Calculations on a surface Si atom (bonded to 4 Si, and to O of the adsorbate; 0.2 Å above the adsorbate-free surface's top heavy atom) beside intact adsorbed acetylacetone (enol) on (2×2) adatom and rest-atom reconstruction of bare Si(111) (adsorbed at an areal density of 0.65/nm²) with PBEsol ΔSCF on r2SCAN+rVV10 geometries (remark: the real surface's full reconstruction is left out; at best metastable, as a reacted form is lower) yield a core-level Si 2p3/2 binding energy (from the vacuum level of the adsorbate-free surface, calibrated to one measured line) of 105.09 eV and a core-level Si 2p3/2 binding-energy shift (relative to the substrate's own line) of 0.87 eV.
With HSE06 ΔSCF on r2SCAN+rVV10 geometries, we obtain for a surface Si atom (bonded to 3 N, and to C of the adsorbate; 0.2 Å below the adsorbate-free surface's top heavy atom) beside intact adsorbed Ru(EtCp)2 on beta-Si3N4 (0001) (clean surface) (adsorbed at an areal density of 0.67/nm²) (remark: its lab check passed, but had no case like this; the surface is metastable, as it has a lower form; partly dissociated, with a bond stretched by over 18%) a core-level Si 2p3/2 binding energy (from the vacuum level of the adsorbate-free surface, calibrated to one measured line) of 106.09 eV and a core-level Si 2p3/2 binding-energy shift (relative to the substrate's own line) of -0.73 eV.
With r2SCAN ΔSCF on r2SCAN+rVV10 geometries, we obtain for a surface Si atom (bonded to 3 O, and to O of the adsorbate; 1.6 Å below the adsorbate-free surface's top heavy atom) beside reacted Hf(OiPr)4 (split into C9H21HfO3 (on O) and C3H7O (on Si)) on amorphous SiO2 surface at a coverage of 4.1 OH per nm² (adsorbed at an areal density of 0.34/nm²) (remark: its lab check passed, but had no case like this; one small patch, and a learned potential made the glass; the surface is metastable, as it has a lower form; other products may be lower) a core-level Si 2p3/2 binding energy (from the vacuum level of the adsorbate-free surface, calibrated to one measured line) of 108.80 eV, a core-level Si 2p3/2 binding-energy shift (relative to the substrate's own line) of -0.06 eV, an initial-state part of the Si 2p3/2 shift (relative to the substrate's own line) of -0.04 eV and a final-state (screening) part of the Si 2p3/2 shift (relative to the substrate's own line) of -0.02 eV.
Calculations on a Si atom (in SiH2; bonded to 2 H, and to 2 O of the surface) of the adsorbed product of the step O-H* + O-SiH3* → (O)2SiH2* + H2 (earlier: SiH3(NiPr2) binds at O-H and loses NiPr2 as HNiPr2) on hydroxylated α-Al2O3(0001), with 15.3 bridging OH per nm² (coverage 0.73 per nm²) with HSE06 ΔSCF on r2SCAN+rVV10 geometries (remark: its lab check passed, but had no case like this; the product may have lower forms) yield a core-level Si 2p3/2 binding energy (from the vacuum level of the adsorbate-free surface, calibrated to one measured line) of 105.52 eV.
With PBEsol ΔSCF on r2SCAN+rVV10 geometries, we obtain for a surface Si atom (bonded to 3 Ge, and to Cl of the adsorbate; 0.6 Å below the adsorbate-free surface's top heavy atom) beside intact adsorbed TaCl5 on adsorbate-free (100) surface of Si0.5Ge0.5 with p(2×2)-ordered tilted dimers (adsorbed at an areal density of 0.82/nm²) (remark: its lab check passed, but had no case like this; one random arrangement of the alloy; partly dissociated, with a bond stretched by over 18%) a core-level Si 2p3/2 binding energy (from the vacuum level of the adsorbate-free surface, calibrated to one measured line) of 104.93 eV and a core-level Si 2p3/2 binding-energy shift (relative to the substrate's own line) of 0.64 eV.
Calculations on a surface Si atom (bonded to 4 Ni and Si, and to N of the adsorbate; 0.2 Å above the adsorbate-free surface's top heavy atom) beside intact adsorbed SiMe3(NHSiMe3) on clean NiSi(010) (Pnma setting, b the shortest axis) (adsorbed at an areal density of 0.44/nm²) with RPBE ΔSCF on r2SCAN+rVV10 geometries (remark: its lab check passed, but had no case like this; the thin slab distorts; the surface is metastable, as it has a lower form; at best metastable, as a reacted form is lower) yield a core-level Si 2p3/2 binding energy (from the Fermi level, calibrated to one measured line) of 100.03 eV and a core-level Si 2p3/2 binding-energy shift (relative to the substrate's own line) of 0.35 eV.
Calculations on a surface Si atom (bonded to 3 Co and 3 Si, and to N of the adsorbate; 0.1 Å below the adsorbate-free surface's top heavy atom) beside intact adsorbed benzotriazole on (111)-oriented CoSi2 with a bare surface ending in the atomic planes Si, Co, Si (adsorbed at an areal density of 0.91/nm²) with RPBE ΔSCF on r2SCAN+rVV10 geometries (remark: its lab check passed, but had no case like this) yield a core-level Si 2p3/2 binding energy (from the Fermi level, calibrated to one measured line) of 99.77 eV and a core-level Si 2p3/2 binding-energy shift (relative to the substrate's own line) of 0.28 eV.
With PBEsol ΔSCF on r2SCAN+rVV10 geometries, we obtain for a Si atom (in C3H9Si; bonded to 3 C, and to O of the surface) of reacted SiMe3Cl (split into C3H9Si (on O) and Cl (on Hf)) on bare amorphous HfO2 substrate (adsorbed at an areal density of 0.84/nm²) (remark: its lab check passed, but had no case like this; one small patch, and a learned potential made the glass; other products may be lower) a core-level Si 2p3/2 binding energy (from the vacuum level of the adsorbate-free surface, calibrated to one measured line) of 105.92 eV.